Simulation summary

1. AlGaN₂(101̄0)/Pd₃B interface: r²SCAN interfacial energy σ 1.73 J/m²
2. Cr(110) on AlN(11−20) (wurtzite structure): r2SCAN+rVV10 with HSE06 band edges Schottky barrier to the conduction band 2.64 eV
3. GaN channel with an a-Hf₀.₉Sc₀.₁O₁.₉₅ dielectric: dielectric-dependent PBE0 (remark: a learned potential made the glass) theoretical electronic band gap of the insulating layer 6.060 eV
4. BAs(110)/CoAl interface: r²SCAN interfacial energy σ 1.75 J/m²
5. HfIr₃(110)/tetragonal PbTiO₃(100) Schottky contact: r2SCAN+rVV10 with HSE06 band edges (remark: this method failed a lab check: a barrier's change between two metals on one substrate) Schottky barrier to the conduction band 0.36 eV, Schottky barrier to the valence band 2.49 eV
6. In₀.₃₇₅Ga₀.₆₂₅As₀.₄₃₇₅P₀.₅₆₂₅/In₀.₃₁₂₅Al₀.₃₁₂₅Ga₀.₃₇₅As, (001) orientation, at the in-plane lattice constant of InP: HSE06 + SOC conduction-band edge of In₀.₃₁₂₅Al₀.₃₁₂₅Ga₀.₃₇₅As above that of In₀.₃₇₅Ga₀.₆₂₅As₀.₄₃₇₅P₀.₅₆₂₅ 0.076 eV, valence-band edge of In₀.₃₇₅Ga₀.₆₂₅As₀.₄₃₇₅P₀.₅₆₂₅ above that of In₀.₃₁₂₅Al₀.₃₁₂₅Ga₀.₃₇₅As 0.026 eV, theoretical energy gap of In₀.₃₇₅Ga₀.₆₂₅As₀.₄₃₇₅P₀.₅₆₂₅ 1.006 eV, theoretical energy gap of In₀.₃₁₂₅Al₀.₃₁₂₅Ga₀.₃₇₅As 1.107 eV
7. Fm-3m TiC(100) on Fm-3m SnF3(100): r2SCAN+rVV10 (remark: this method failed a lab check: work of separation) interface separation energy 1.17 J/m²
8. Ga₇Te₁₀(011̄2)/CdBr₂(0001) [4H polytype]: r2SCAN+rVV10 interface separation energy 0.07 J/m², smallest cross-interface atomic separation 3.28 angstrom, interfacial dipole 0.54 eV
9. GaP(110)/Si₂N₂O(110): r2SCAN+rVV10 interface separation energy 0.94 J/m², smallest cross-interface atomic separation 1.76 angstrom, interfacial dipole -0.18 eV
10. crystalline W3Ta on amorphous HfO2 with 2 O/nm² between them: r2SCAN with HSE06 band edges (remark: a learned potential made the glass; doubtful) Schottky barrier to the valence band 3.996 eV
11. Nb(110) on ZrO2(101) (tetragonal zirconia structure): r2SCAN+rVV10 interfacial distance 1.38 angstrom
12. crystalline AlIr on amorphous HfO2 with 2 O/nm² between them: r2SCAN with HSE06 band edges (remark: a learned potential made the glass; doubtful) Schottky barrier to the valence band 3.652 eV
13. Ge(001)/Ag interface: r2SCAN with HSE06 band edges Schottky barrier to the conduction band 0.70 eV, Schottky barrier to the valence band -0.05 eV; vs experiment: Ag on Ge: Schottky barrier for electrons = 0.54 eV (300 K, n-type)
14. Ni(111) on TaN(10−10) (tungsten carbide structure): r2SCAN+rVV10 work of interfacial separation per unit area 2.95 J/m², work of adhesion (lesser of the work of separation and twice the metal surface energy) 2.95 J/m², equilibrium wetting angle θeq 79 deg, interfacial distance 1.83 angstrom
15. cubic CdS(100)/cubic CuI(100), lattice match 2: r2SCAN+rVV10 interface separation work (W_sep) 1.42 J/m², min. cross-interface atomic distance 2.22 angstrom, interfacial dipole 0.19 eV
16. YScO3/SrSnO3 on YScO3(001): a dielectric-dependent hybrid + SOC valence-band edge of YScO₃ above that of SrSnO₃ 0.912 eV, theoretical energy gap of YScO₃ 6.718 eV, theoretical energy gap of SrSnO₃ 4.598 eV
17. TiRe(110)/AgInSe₂(110): r2SCAN+rVV10 smallest cross-interface atomic separation 2.46 angstrom, interfacial dipole 0.32 eV
18. YScO₃(110)/tetragonal MoO₂(100): r2SCAN+rVV10 (remark: an idealized interface; this method failed its lab check) inverse areal capacitance of the interface with ions free to relax 0.8 m²/F, relaxed-ion interfacial contribution to the equivalent oxide thickness 0.3 angstrom
19. BaSe₃(100)/CaIn₂P₂(0001): r2SCAN+rVV10 interface separation energy 1.38 J/m², smallest cross-interface atomic separation 2.71 angstrom, interfacial dipole -0.33 eV
20. GaN channel with an a-Sr₀.₇P₀.₃O₀.₈₈N₀.₃₈ dielectric: dielectric-dependent PBE0 (remark: a learned potential made the glass) theoretical electronic band gap of the insulating layer 4.434 eV
21. Pnma MoGe2(101) on Fd-3m Gd2Ti2O7(110): r2SCAN+rVV10 smallest cross-interface atomic separation 2.00 angstrom, interfacial dipole 1.10 eV
22. BaNb₄O₆(001)/LaN(100) Schottky contact: r2SCAN+rVV10 with HSE06 band edges (remark: this method failed a lab check: a barrier's change between two metals on one substrate) Schottky barrier to the conduction band -0.31 eV, Schottky barrier to the valence band 0.96 eV
23. P63/mmc PdTe(0001) on R-3 NiTiO3(0001): r2SCAN+rVV10 with HSE06 band edges (remark: this method failed a lab check: a barrier's change between two metals on one substrate) Schottky barrier to the conduction band 2.17 eV, Schottky barrier to the valence band 2.00 eV
24. Hg0.5Cd0.5S0.625Se0.375/ZnS0.25Te0.75 on ZnS0.25Te0.75(001): HSE06 + SOC conduction-band edge of ZnS₀.₂₅Te₀.₇₅ above that of Hg₀.₅Cd₀.₅S₀.₆₂₅Se₀.₃₇₅ 1.520 eV, valence-band edge of Hg₀.₅Cd₀.₅S₀.₆₂₅Se₀.₃₇₅ above that of ZnS₀.₂₅Te₀.₇₅ -0.575 eV, theoretical energy gap of Hg₀.₅Cd₀.₅S₀.₆₂₅Se₀.₃₇₅ 0.875 eV, theoretical energy gap of ZnS₀.₂₅Te₀.₇₅ 1.820 eV
25. HfGe₂(010)/cubic CdS(100): r2SCAN+rVV10 smallest cross-interface atomic separation 2.55 angstrom, interfacial dipole -2.61 eV
26. CuAl(112̄)/YbHg(110): r2SCAN+rVV10 interface separation energy 2.11 J/m², smallest cross-interface atomic separation 2.67 angstrom, ΔΦ (CuAl relative to YbHg) 0.97 eV
27. ScN(001)/La(111) interface: r2SCAN+rVV10 with HSE06 band edges Schottky barrier to the conduction band -0.45 eV
28. LaOBr(001)/WSi₂(101): r2SCAN+rVV10 (remark: this method missed its lab check) bulk static εzz of the film material (z along the film normal) 11.1, clamped-ion bulk permittivity of the film material in the film thickness direction 4.27
29. AuSn(101̄1)/KPrTe₂(101̄4): r2SCAN+rVV10 smallest cross-interface atomic separation 2.73 angstrom, interfacial dipole 0.91 eV
30. LaGa₂(0001)/ZrSe₂(0001): r2SCAN+rVV10 (remark: this method failed a lab check: work of separation) interface separation energy 1.93 J/m²
31. InAs channel with an a-HfTiO₄ dielectric: dielectric-dependent PBE0 (remark: a learned potential made the glass; this method failed its lab check) theoretical electronic band gap of the insulating layer 5.130 eV
32. ScB2 on Ga2AsSb(001): r²SCAN interfacial energy σ 1.08 J/m²